Simulation summary

Nb3Ru4Ga (space group R-3m) by r2SCAN => reflectance at a wavelength of 450 nm 58 %, reflectance at a wavelength of 550 nm 58 %, reflectance at a wavelength of 633 nm 58 %, reflectance at a wavelength of 650 nm 58 %
Ti6PdSb2 (space group P-62m) by r2SCAN => reflectance at a wavelength of 450 nm 47 %, reflectance at a wavelength of 550 nm 51 %, reflectance at a wavelength of 633 nm 56 %, reflectance at a wavelength of 650 nm 57 %
Y3Ni2Zn4 (space group C2/m) by r2SCAN => reflectance at a wavelength of 450 nm 59 %, reflectance at a wavelength of 550 nm 60 %, reflectance at a wavelength of 633 nm 64 %, reflectance at a wavelength of 650 nm 65 %
CaPdGaGe2 (space group I-4m2) by r2SCAN => reflectance at a wavelength of 450 nm 51 %, reflectance at a wavelength of 550 nm 51 %, reflectance at a wavelength of 633 nm 51 %, reflectance at a wavelength of 650 nm 50 %
Ni12GeB5 (space group Immm) by r2SCAN => reflectance at a wavelength of 450 nm 54 %, reflectance at a wavelength of 550 nm 59 %, reflectance at a wavelength of 633 nm 61 %, reflectance at a wavelength of 650 nm 61 %
SrAgSn3 (space group Cmcm) by r2SCAN => reflectance at a wavelength of 450 nm 59 %, reflectance at a wavelength of 550 nm 56 %, reflectance at a wavelength of 633 nm 54 %, reflectance at a wavelength of 650 nm 54 %
La2RuZn2 (space group C2/m) by r2SCAN => reflectance at a wavelength of 450 nm 57 %, reflectance at a wavelength of 550 nm 57 %, reflectance at a wavelength of 633 nm 58 %, reflectance at a wavelength of 650 nm 58 %
Ba4SbOTe (space group Cmcm) by r2SCAN+rVV10 => reflectance at a wavelength of 450 nm 25 %, reflectance at a wavelength of 550 nm 27 %, reflectance at a wavelength of 633 nm 21 %, reflectance at a wavelength of 650 nm 20 %
BaSrCu2As2 (space group P-3m1) by r2SCAN => reflectance at a wavelength of 450 nm 44 %, reflectance at a wavelength of 550 nm 42 %, reflectance at a wavelength of 633 nm 42 %, reflectance at a wavelength of 650 nm 42 %
NbIrZn2 (space group Pmmn) by r2SCAN => reflectance at a wavelength of 450 nm 48 %, reflectance at a wavelength of 550 nm 54 %, reflectance at a wavelength of 633 nm 58 %, reflectance at a wavelength of 650 nm 58 %
Pd6PtBi (space group P4/mmm) by r2SCAN => reflectance at a wavelength of 450 nm 59 %, reflectance at a wavelength of 550 nm 60 %, reflectance at a wavelength of 633 nm 63 %, reflectance at a wavelength of 650 nm 64 %
Sr2MgAu3Zn4 (space group P-4m2) by r2SCAN => reflectance at a wavelength of 450 nm 66 %, reflectance at a wavelength of 550 nm 73 %, reflectance at a wavelength of 633 nm 74 %, reflectance at a wavelength of 650 nm 73 %